Calculated properties

Task: estimate the hybrid DFT (HSE06) result for Pt at a substitutional site complexed with interstitial O (Pt_Si–O_i) in diamond cubic Si in Fd-3m, #227 (charge -1, spin 1/2, about Cs symmetry, nucleus: Si with 1 Pt at 2.29 Å and 3 Si at 2.32 to 2.40 Å, 2.29 Å from the atom with the most spin) (remark: sensitive to the k-mesh; rough, as it's sensitive to the k-mesh; the isotropic part lacks core polarization).
Answer: isotropic hyperfine constant a(²⁹Si) 21.1 MHz and anisotropic ²⁹Si hyperfine constant b (A∥ = a + 2b) -0.40 MHz